Simulation summary

[DFT-PBEsol] Ba2Nb5O9 in P4/mmm, lead on the niobium site (5-fold site), 1 of 10 replaced: substitutional energy = 5.38 eV
[r2SCAN+D3(BJ)] SSe11Sn6 in Cm (remark: doubtful): reciprocal of the direction-averaged inverse hole effective mass = 0.573 m₀
[DFT (LDA)] In3Pd2 in P-3m1: D(E) averaged from about 0.4 eV below to about 0.4 eV above E_F = 0.275 states/eV per atom
[vdW-DF-cx] Mg3Nb6O11 in P-3m1: computed highest occupied to lowest unoccupied eigenvalue gap = 0.128 eV